Simulation summary

CsHBr2 (I4/mcm) / HSE06 / theoretical band gap E_g 5.66 eV
CoIrAgCu (Pmm2) / HSE12s (remark: doubtful: it relaxed to a cell whose proportions differ from the given one's by over 8%) / theoretical band gap E_g 0.00 eV
S (sulfur) (P3221), biaxially strained by +4.5% in the (11-20) plane, cell otherwise fixed / B3LYP / theoretical band gap E_g 3.19 eV [experimental value: unstrained S (Fddd): band gap 2.5 eV]
La2Ir3CuGa4 (P-4m2), biaxially strained by +2% in the (110) plane, cell otherwise fixed / optB88-vdW / theoretical band gap E_g 0.00 eV
SnC2N2Se2 (P-1) / DD-r²SCANH / theoretical band gap E_g 3.30 eV
C3H7NO2Se (P212121), with the lattice vectors of C3H7NO2S / HSE12s / theoretical band gap E_g 5.61 eV
PdAu2F5 (C2/m) / OFR2 / theoretical band gap E_g 0.00 eV
In3GaAl2Sb6 (Pm) / HSE06 / theoretical band gap E_g 0.79 eV
MoCo4Al5 (P4/mmm), -2.4% biaxial strain in the (001) plane / HSE06 / theoretical band gap E_g 0.00 eV
TaIr (Pmma) / r²SCAN+rVV10 / theoretical band gap E_g 0.00 eV
V2Co4PtGeSi4 (I4mm), at a pressure of 7.5 GPa / PBEsol+DMFT / theoretical band gap E_g 0.00 eV
HgGaN3O6 (R3) / mBJ / theoretical band gap E_g 2.60 eV